- wurtzite ZnO [P63mc], Cu on Zn's site next to a vacancy of O, charge +2, spin 1/2, about Cs symmetry, nucleus: Zn with 4 O at 1.94 to 2.02 Å, 2.89 Å from the atom with the most spin, mean of 2 alike: PBEsol on HSE06 geometries (remark: the isotropic part lacks core polarization) ⁶⁷Zn Fermi contact parameter a -2.23 MHz, axial component (A∥ − A_iso)/2 of the ⁶⁷Zn hyperfine tensor -0.39 MHz
- Si28B6P4O75 glass (a borophosphosilicate with Si, B and P in the atomic proportions 14:3:2), reaction P-O + HF → P-F + H-O of one molecule with one P-O bond, after reaction at one typical site with bond length 1.57 Å, attacked P bound to 4 O, leaving O bound to 1 P and 1 Si with a bond angle of 134°: r2SCAN+rVV10 (remark: the glass is a bond-switching model) net atomic charge on the attacked P (Bader) 3.78 e, atoms-in-molecules (AIM) net charge of the leaving oxygen -1.45 e, q_Bader(F of the molecule) -0.81 e, Bader effective charge of the H atom that undergoes transfer 0.65 e
- P42/nmc tetragonal HfO2, Gd on 6.25% of cation sites, compensating O vacancies on 1.56% of O sites, epitaxially strained to the (111) plane of the polar phase at -1% biaxial strain, in its own lowest-energy orientation, single Hf30Gd2O63 SQS: r2SCAN+rVV10 (remark: the tetragonal cell is distorted, and is tetragonal only on average) mean Bader net atomic charge on gadolinium 2.22 e, mean Bader net atomic charge on hafnium 2.73 e, mean Bader net atomic charge on oxygen -1.37 e
- ligand redistribution HfF4(g) + Zn(C2H5)2(g) → Hf(C2H5)F3(g) + Zn(C2H5)F(g): collision-limit rate theory on ωB97M-V//ωB97X-D3(BJ) (remark: not checked against measurements; no saddle was found, and the real rate may be far lower) log10 of an upper limit on the reaction probability per collision at 100 °C in the high-pressure limit -12.8, log10 of an upper limit on the reaction probability per collision at 200 °C in the high-pressure limit -9.9, log10 of an upper limit on the reaction probability per collision at 300 °C in the high-pressure limit -8.0, log10 of an upper limit on the reaction probability per collision at 400 °C in the high-pressure limit -6.7
- monoclinic HfO2, complex formed by an O vacancy and Zr substituting for Hf, 0 charge state, on the oxygen site with 4 hafnium neighbors between 2.14 and 2.25 Å: DFT (r2SCAN) (remark: the vacancy's electrons may be shared out unevenly) Bader charge on a single O atom at 2.1 Å from the defect centre -1.31 e, average Bader charge of 2 O atoms 2.2 Å from the defect center -1.37 e, Bader charge on a single O atom at 2.5 Å from the defect centre -1.29 e, Bader charge on a single Hf atom at 2.6 Å from the defect centre 2.38 e, Bader charge of one Hf atom 2.7 Å from the defect center (lower value of the 2 types at that distance) 2.43 e, Hf QTAIM charge (single atom, 2.7 Å from the defect centre, higher-valued of 2 site types there) 2.49 e
- O_Se in the top Se plane paired with the nearest-site O_Se in the bottom plane of free-standing ML 2H-WSe2: rev-vdW-DF2 (remark: not checked against measurements) pair binding energy (neutral pair from neutral constituents, energy cost of separating the pair) 0.18 eV
- adsorbed CH3C(CH3)C(CH3)CH3 on the Ru/Si-terminated (110) surface of CsCl-type RuSi: optB88-vdW//rev-vdW-DF2 (remark: the same calculation in rev-vdW-DF2 missed its lab check) E_ads (negative if bound) -0.78 eV, E_f (vs. CH4(g), H2(g)) 3.68 eV
- interstitial hydrogen in a monoclinic ZrO2(010) stack between TiN(001) electrodes, interface 1, 1.9 Å from the electrode's surface plane, 9.2×10¹³ /cm²: LAK (remark: one site in one model; the defect moves or rebonds away from this site; not checked against measurements) formation energy with EF at the electrode Fermi level, relative to H2 molecules -0.28 eV
- elementary step (CH3)3CNH* → (CH3)3CN* + H* on Si-terminated MoSi2(10-11) (hexagonal phase): harmonic transition-state theory on optB88-vdW//rev-vdW-DF2 (remark: the same calculation in rev-vdW-DF2 missed its lab check on barriers) log10 of the rate constant of the forward reaction in s⁻¹ at 200 °C 3.4, log10 of the rate constant of the forward reaction in s⁻¹ at 300 °C 5.2, log10 of the rate constant of the forward reaction in s⁻¹ at 400 °C 6.5, log₁₀(k_−1/s⁻¹), reverse step, per site with θ = 1 for each reacting adsorbate, T = 300 °C 3.7
- suspended 8-cation-layer-thick TiO2 membrane cut parallel to the (112) plane of anatase (I41/amd), nothing adsorbed on either face: one-shot HSE06 on r2SCAN+rVV10 orbitals and geometries (remark: not checked against measurements) surface energy σ (mean of both faces) 0.86 J/m²
- O on an outer site of N in free-standing monolayer MoSi2N4: hybrid DFT (HSE06) (remark: a carrier spreads over the cell; such sites, shapes and spins missed their lab check) net spin magnetic moment (q = 0) 1 Bohr magnetons, O–Si bond length to the nearest neighbor (q = 0) 1.80 Å, Bader charge on O (q = 0) -1.70 e
- O-vacancy defect in a-In-Ga-Zn-O of metal composition In:Ga:Zn = 2:3:1 (atomic), 174-atom model no. 7, EF = E_CBM, chemical potential from ½O2: DD-PBE0 (remark: a learned potential made the glass; not checked against measurements; a lower path may be missing) combined formation (lowest) and long-range migration energy, E_f + Eb, in the +2 charge state 4.55 eV
- pristine Mo(110), MoCl5 adsorbed on a full inhibitor layer of trimethylamine (bound by NMe3 → C3H8N* + ½ H2; 3.3 per nm²), supercell area of 1.54 nm²: transition-state theory on r2SCAN+rVV10 (remark: not checked against measurements; the inhibitors move aside, over an unknown barrier; with estimated vibrations) Arrhenius Ea for molecular desorption at 400 °C 4.34 eV, base-10 logarithm of the Arrhenius A factor for non-dissociative desorption in s⁻¹ at 400 °C 18.1, log10 of the first-order rate constant for molecular desorption in s⁻¹ at 250 °C -23.8, log10 of the first-order rate constant for molecular desorption in s⁻¹ at 400 °C -14.4, log10 of the first-order rate constant for molecular desorption in s⁻¹ at 550 °C -8.5
- initially bare C-type (bixbyite) Y2O3(111) after HF adsorption to a surface coverage of 1.5 per square nanometer, reaction HF(g) → HF(surface, split or whole), cell area 1.94 nm²: r2SCAN+rVV10 (remark: not checked against measurements) integral reaction energy at this coverage, averaged from zero coverage -2.98 eV, coverage-averaged reaction energy, 0.5 nm⁻² → this coverage -2.93 eV
- complexation equilibrium [Cd(H2O)7]²⁺ + HPO4²⁻ ⇌ [Cd(HPO4)(H2O)5] + 2 H2O in water, ligand, in any protonation state: phosphate: r2SCAN-D4/SMD//B3LYP-D4 with no outer waters (remark: the same calculation in ωB97M-V/SMD missed its lab check; the method's mean absolute error on like measurements is 8.8 log units) log₁₀ K_bind (25 °C) 11.7
- gas-phase reaction AlMe2(iPr) → AlHMe2 + propene: CCSD(T)//PBE0-D3(BJ) (remark: the same calculation in ωB97M-V missed its lab check) Δ‡H at 298 K (one step) 127.4 kJ mol⁻¹
- Si22C22O33H66 model of organosilicate glass (SiCOH) with a methyl-to-silicon ratio of 1, one NH3 molecule, at the bottleneck of one simulation cell, centered 2.1 Å from the nearest atom of the unperturbed glass, shortest guest–host contact H···H 2.14 Å: transition-state theory on r2SCAN+rVV10 (remark: not checked against measurements; the glass is a bond-switching model; the gas only turns or shifts at the saddle; one of the path's saddles is unconfirmed, so the barrier may be too low; a lower path may be missing; uncertain by an order of magnitude or more; a real film may be far more permeable) common logarithm of that cell's permeation coefficient in mol/(m s Pa) for a dilute gas at 25 °C -15.5, common logarithm of that cell's permeation coefficient in mol/(m s Pa) for a dilute gas at 200 °C -15.3, common logarithm of that cell's permeation coefficient in mol/(m s Pa) for a dilute gas at 400 °C -15.1
- gaseous WOCl2, name: dichlorooxotungsten: B2GP-PLYP-D3(BJ)//ωB97X-D3(BJ) (remark: not checked against measurements) anion vertical electron detachment energy (VEDE) 2.04 eV
- InGaZnO4 (amorphous, low density, 4.75 g/cm³), O atom (bonded to 1 In and 2 Ga at 1.82 to 2.23 Å), undefected host, quenched structure no. 8: DFT (r2SCAN) (remark: such values missed their lab check; a learned potential made the glass) nuclear quadrupole coupling constant C_Q of ¹⁷O 5.11 MHz, electric field gradient asymmetry parameter 0.73
- amorphous In-Ga oxide (In:Ga = 2:1), Ga atom (bonded to 4 O at 1.80 to 1.89 Å) (the lower in coupling of 2 such), defect-free, quenched sample 1: DFT (r2SCAN) (remark: such values missed their lab check; a learned potential made the glass; the sign means little, as η is near 1) ⁷¹Ga QCC (C_Q) 18.0 MHz, electric field gradient asymmetry parameter 0.94
- clean RuAl(110), surface Ru atom (bonded to 6 Al and 4 Ru, and to N of the adsorbate; 0.3 Å above the adsorbate-free surface's top heavy atom; one of 2 alike) beside intact adsorbed ZrCp(NMe2)3, at a coverage of 1.00/nm²: r2SCAN+rVV10 shortest Ru–Al bond length 2.57 Å, maximum bond distance r_max(Ru–Al) 2.73 Å, smallest bond length d(Ru–Ru) 2.90 Å, max. Ru-Ru bond distance 3.16 Å, d(Ru–N_ads) 2.21 Å
- ceria (CeO2), As interstitial, best-case growth conditions for incorporation, μ_As = 0 eV with the elemental standard state as zero: r2SCAN with HSE06 band edges (remark: a lower state may be missing; not checked against measurements) E_f(q = +3, EF = E_VBM) -3.05 eV, formation energy (EF = Eg/2) 2.39 eV
- a-Al2O3 with a surface OH coverage of 7.2 per nm², reaction OH* + imidazole → N2C3H3* + H2O, A = 1.11 nm², P = 10 Pa: transition-state theory on HSE06-D3(BJ)//r2SCAN+rVV10 (remark: r2SCAN+rVV10 missed its lab check on sticking probabilities; one patch of a glass that a learned potential made; other bonds change too; the slab has a lower form) Arrhenius activation energy referenced to the adsorbed state at 250 °C 1.33 eV, log10 k_fwd (k_fwd in s⁻¹, adsorbed reactant) at 250 °C -1.0, log10 of the back-reaction rate constant in s⁻¹ at 250 °C 12.3, log10 of the fraction of impinging molecules that react at 250 °C -9.1
- gaseous GeF4(PH3)⁻, doublet, in loosely held pieces, anion of: tetrafluoro(phosphine)germanium: ωB97X-D3(BJ) zero-point energy correction 0.914 eV